DFT results

Cu3ZnAl2 (space group P4/mmm) / AM05 (remark: doubtful: it includes the strain energy of another functional's geometry) / relative energy vs. the Immm polymorph: 12.08 meV/atom
Al$_2$Cr$_3$NbC$_2$ (space group P3m1), -3% (0001) biaxial strain, out-of-plane dimension fixed / r2SCAN+rVV10 / calculated E$_{gap}$: 0.00 eV
VTaTi$_2$N$_2$ (space group P4mm), -0.5% (100) biaxial strain / DFT (r2SCAN) / 589 nm reflectivity: 53.91 % / RI at 589 nm: 2.842 / Im(ñ) at 589 nm: 3.147 / RI at 193 nm: 1.691 / Im(ñ) at 193 nm: 2.326
InYS$_3$ (space group Cmc2$_1$) / PET-OMAD-S+D3(BJ) (machine-learned potential) (remark: without LO-TO splitting) / top zone-centre optical mode: 360 cm-1
Sn$_2$CoNiLa (space group P4/nmm) / r2SCAN+SOC / electronic density of states near the Fermi level (within about 0.2 eV): 0.704 states/eV per atom / maximum site-projected spin moment: 1.239 μB / highest atom-resolved orbital moment m$_L$ in absolute value: 0.069 μB
C40 titanium disilicide / HLE17 / calculated E$_{gap}$: 0.00 eV; vs experiment: TiSi2 (ε): band gap 0 eV (metallic, no gap)
BaSbAsO$_6$ (space group P$\bar{3}$1m) / hybrid DFT (HSE06) (remark: doubtful: it includes the strain energy of another functional's geometry) / ΔE$_f$: -1.87 eV/atom
alpha-molybdenum trioxide / DFT-LDA / harmonic average of the effective mass of holes over crystal directions: 1.620 m₀
SrRh2SiGe (space group I4mm) / DFT (PBEsol) / electronic density of states near the Fermi level (within about 0.2 eV): 0.314 states/eV per atom
Zn$_3$Cd$_2$S$_2$Se$_3$ (space group Imm2) / DFT (PBEsol) / calculated lowest direct band-gap energy E$_{dir}$: 0.919 eV
Sn$_3$Ba$_4$O$_{10}$ (space group I4/mmm) / SevenNet-0 (machine-learned potential) (remark: without LO-TO splitting) / top zone-centre optical mode: 615 cm-1
SnSeO (space group P3$_1$), +0.5% (0001) biaxial strain / MACE-MPA-0+D3(BJ) (machine-learned potential) / strain energy: 0.138 meV/atom / mean biaxial stress (tension positive): 0.180 GPa
SnGeSe$_2$ (space group C2/m) / TM / ΔE$_f$: -0.31 eV/atom
cadmium oxide (CdO) (space group P6$_3$mc) / DFT-LDA (remark: doubtful: it includes the strain energy of another functional's geometry) / ΔE$_f$: -1.15 eV/atom; vs experiment: CdO (monteponite, Fm-3m): formation enthalpy -258.35 kJ/mol
Al$_2$Ag$_2$TaGe (space group I4/mmm) / DFT-LDA (remark: doubtful: it includes the strain energy of another functional's geometry) / ΔE$_f$: -0.02 eV/atom
Pt$_2$SnHfSe$_8$ (space group P2/m), -1.5% (001) biaxial strain / hybrid DFT (HSE06) / calculated lowest direct band-gap energy E$_{dir}$: 1.507 eV
BiSb$_5$Se$_6$Te$_3$ (space group P3m1) / B1WC / calculated E$_{gap}$: 1.06 eV
V$_2$LaO$_6$ (space group C2/m) / DFT (r2SCAN) / volume: 15.1 Å³/atom
Nb4N3 (space group R-3m) / PET-MAD-S 1.6 (machine-learned potential) / c$_{44}$: 132.6 GPa / Hill-averaged Poisson ratio: 0.322 / longitudinal sound speed in the polycrystalline material: 5.860 km/s / transverse elastic wave velocity in the polycrystal: 3.000 km/s / Θ$_D$ (elastic): 435.8 K
HgCd$_3$S$_2$Se$_2$ (space group R3m) / DFT-LDA (remark: doubtful: it includes the strain energy of another functional's geometry) / ΔE$_f$: -0.50 eV/atom
Zn$_3$Cr (space group I4/mmm), magnetic moments reversed on every other (001) plane / DFT (PBEsol) / volume: 13.6 Å³/atom
Nb3Al2Mo4 (space group P-3m1), -4.5% uniaxial strain along [1-100] / r2SCAN+rVV10 / calculated E$_{gap}$: 0.00 eV
IrGe (space group Pnma) / DFT (r2SCAN) / maximum distance from Ge to its first-shell neighbors: 2.599 angstrom
Ga$_2$STe$_2$ (space group Imm2) / DFT-LDA / harmonic average of the effective mass of holes over crystal directions: 0.279 m₀